ωB97M(2)//PBE0-D3(BJ) gives the gas-phase reaction TiCl4(PH3) → TiCl4 + PH3 (remark: not checked against measurements) a bond dissociation enthalpy at 298 K of 16.6 kJ mol⁻¹.
B2GP-PLYP-D3(BJ)//ωB97X-D3(BJ) gives gaseous RuCl2(OH)⁻ (quintet, anion of: dichloro(hydroxo)ruthenium) a spin-state splitting E$_{triplet}$ − E$_{quintet}$ (no ZPE) of 0.32 eV.
transition-state theory on optB88-vdW//r2SCAN+rVV10 predicts that the reaction Si-H* + GeH4 → Si-GeH3* + H2 on dimerized Si(100)-(2×1) surface saturated with one H atom per dimer atom (lateral cell area 1.18 nm², under 10 Pa of gas) (remark: r2SCAN+rVV10 missed its lab check on sticking probabilities; a lower path may exist; an upper limit; with estimated vibrations) has a log10 of the net rate per site in s⁻¹ at 150 °C, ignoring competing reactions of -20.6, a log10 of the net rate per site in s⁻¹ at 250 °C, ignoring competing reactions of -16.3, a log10 of the net rate per site in s⁻¹ at 350 °C, ignoring competing reactions of -13.2 and a log10 of the net rate per site in s⁻¹ at 450 °C, ignoring competing reactions of -11.0.
r2SCAN predicts that an O atom (neighbours Ga at 1.87 Å (which has 4 O), Zn at 2.12 Å (5 O), In at 2.19 Å (5 O), In at 2.33 Å (5 O); 2.49 Å from the defect) at interstitial H (charge -1; as H on metal; nearest metals In at 1.9 Å, In at 2.0 Å, Ga at 2.7 Å, Ga at 2.8 Å and Zn at 3.0 Å) in amorphous InGaZnO$_{4}$ cooled from the melt at 3 K/ps (remark: not checked against measurements; a learned potential made the glass; usually not the lowest form at this charge; without the cell's charged background, about 0.2 eV higher per unit of positive charge; with the core hole its sign may differ) has an O 1s binding energy shift without final-state effects, relative to the O average in the defect-free film of -0.05 eV and an O 1s binding energy shift without final-state effects, relative to the same atom in the absence of the defect of -0.35 eV.
optB88-vdW//r2SCAN+rVV10 predicts that the reaction HfCp(NMe2)3 → C11H22HfN3* + H* (by C-H scission; HfCp(NMe2)3 = (cyclopentadienyl)tris(dimethylamido)hafnium) at a full inhibitor layer of pyrrole (bound by pyrrole → C4H4N* + ½ H2; 4.7 per nm²), less one molecule per cell, on bare W(110) surface (surface cell area 1.48 nm²) (remark: not checked against measurements) has an apparent activation energy relative to the separated reactants of -0.32 eV, an activation barrier from the adsorbed state of 1.00 eV and an increase in TS energy caused by the inhibitor, relative to the uninhibited surface, each at its best site of 2.20 eV.
ωB97M-V//PBE0-D3(BJ) gives the gas-phase reaction NbF5(PH3) → NbF5 + PH3 (remark: not checked against measurements) a bond dissociation enthalpy at 298 K of 46.3 kJ mol⁻¹, a ΔG$_{r}$ at 298 K and 1 bar of 4 kJ mol⁻¹, a ΔG$_{r}$ at 500 K and 1 bar of -25 kJ mol⁻¹ and a ΔG$_{r}$ at 700 K and 1 bar of -54 kJ mol⁻¹.
r2SCAN+rVV10 predicts that Sc-substituted wurtzite AlN (16.7% cation-site substitution) (film orientation (0001), biaxial strain +3%, one Al$_{40}$Sc$_{8}$N$_{48}$ SQS, switching path: uniform, via layered hexagonal) has a volume per cation site at the transition state of 20.02 Å^3, a c/a ratio at the saddle point of 1.316 and a computed band gap E$_{g}$ (at the transition state) of 2.4 eV.
r2SCAN+rVV10 predicts that one triplet O2 molecule in hydrogenated amorphous silicon, with 10% H (modelled as H12Si108) (at one cell's lowest site, centred 2.8 Å from the nearest atom of the undisturbed glass, closest contact O to Si 2.49 Å, at rest) (remark: a learned potential made the glass; the search can miss sites where the gas takes an electron or reacts; for the intact gas, which may also react with the glass; the gas is partly an ion, which semilocal DFT favours; some of the gas's spin passes to the glass) has a highest harmonic vibrational wavenumber of the guest in the rigid glass of 1180 cm-1, a 2nd largest harmonic wavenumber of the guest species with the host immobilized of 230 cm-1, a 3rd highest harmonic normal-mode frequency of the gas species with the glass network fixed of 150 cm-1, a harmonic wavenumber ν̃ of the 4th highest guest mode in a rigid glass matrix of 140 cm-1, a harmonic wavenumber ν̃ of the 5th highest guest mode in a rigid glass matrix of 110 cm-1 and a harmonic wavenumber ν̃ of the 6th highest guest mode in a rigid glass matrix of 70 cm-1.
transition-state theory on r2SCAN+rVV10 predicts that the reaction [C4H12NSi]* + Mo(C6H6)2 → [C4H12NSi]Mo(C6H6)* + C6H6 at a full inhibitor layer of bis(dimethylamino)dimethylsilane (bound by SiMe2(NMe2)2 + H* → SiC4H12N* + C2H7N; 2.1 per nm²), less one molecule per cell, on amorphous SiO$_{2}$ surface with an OH density of 4.1 nm⁻² (lateral cell area 1.45 nm², under 10 Pa of gas) (remark: not checked against measurements; from a constrained structure, not a true saddle; one patch of a glass that a learned potential made; the reference layer relaxed to a lower form; the slab has a lower form; with estimated vibrations) has a log10 A (s⁻¹), reaction from the adsorbed state, 250 °C of 12.0 and a log10[k(250 °C)/s⁻¹] for the adsorbed precursor state reacting of -12.9.
r2SCAN + dilute-defect thermodynamics gives niobium trialuminide (space group I4/mmm) (Nb-rich by 0.2 at.%, D0_22 phase) (remark: this method missed its lab check on diffusion in compounds; a lower path may exist) a Q$_{eff}$ for basal-plane diffusion via Nb vacancies at 300 °C, E$_{f}$ + E$_{m}$ of 7.89 eV and a total effective activation energy for diffusion perpendicular to the c axis by vacancy pairs (divacancies) at 300 °C, formation plus migration of 7.30 eV.
r2SCAN on r2SCAN+rVV10 geometries gives a surface Hf atom (bonded to 4 F and 4 O; 2.2 Å below the adsorbate-free surface's top heavy atom) beside intact adsorbed EtSH on monoclinic HfO$_{2}$ (-111) surface after fluorination (18.3 × 10¹⁴ F atoms/cm²) (at a coverage of 0.76/nm²) (remark: the surface is metastable, as it has a lower form; a bond of the surface opens) a net Bader charge of the hafnium atom in the ground state of 2.73 e and a net Bader charge of the core-ionized hafnium atom, core-hole charge included of 2.92 e.
r2SCAN+rVV10 predicts that the polar Pca2₁ phase of ZrO$_{2}$ with 6.25 cat.% Ti (film orientation (111), +3% biaxial strain, Zr$_{30}$Ti$_{2}$O$_{64}$ simulation cell, one quasi-random structure) (remark: the polar phase is strongly distorted) has a Q$_{Bader}$(Ti), mean of 2.36 e, a Q$_{Bader}$(Zr), mean of 2.69 e and a Q$_{Bader}$(O), mean of -1.34 e.